Computed values

compound	space group	system	theory	result
La₃Al	I4/mmm	-	PBEsol	ρ_0λ along c 12.84 10⁻¹⁶ Ω m²
Zr3Au2Cd	P4/mmm	on the lattice of Zr3Au2In	PBEsol	ρ_0λ along c 11.27 10⁻¹⁶ Ω m²
Ba₄SbP	P4/mmm	-	r2SCAN	ρ_0λ along c 41.34 10⁻¹⁶ Ω m²
LaTaNi₂Ge₂	P3̄m1	-	r2SCAN	ρ_0λ along c 23.27 10⁻¹⁶ Ω m²
CaVB₄	P6/mmm	in the CaNbB₄ lattice	PBEsol	ρ_0λ along c 19.45 10⁻¹⁶ Ω m²
Ba₂PtSi	R3m	-	PBEsol	ρ_0λ along c 64.44 10⁻¹⁶ Ω m²; VRH Poisson's ratio 0.331
BaCaMg2In2	P-3m1	-	r2SCAN	ρ_0λ along c 29.78 10⁻¹⁶ Ω m²
YTiPt	P4/nmm	-	r2SCAN	ρ_0λ along c 15.00 10⁻¹⁶ Ω m²